First-principles data

orthorhombic LaV$_{2}$OF$_{5}$ (Fdd2, no. 43); DFT-r2SCAN; magnetic moment: 0.00 μB per atom